Computed values

At the rVV10 level, a sheet of VSe2H [R3m] (2 layers) shows an electron affinity (EA) of 4.57 eV. At the DFT (LDA) level, AgIn2Sn2 [I4mm, no. 107] shows a density of states within about 0.2 eV of the Fermi energy of 0.446 states/eV per atom. At the DFT-PBEsol level, ZrNiSi [Imm2, no. 44] (remark: without LO-TO splitting) shows a highest optical phonon frequency at Γ of 404 cm^-1. According to DFT (LDA), the (0 0 1) surface plane of bismuth oxyselenide (Bi2O2Se) [C2/c, no. 15] (8.6 Å slab) has a surface energy of 0.61 J/m2.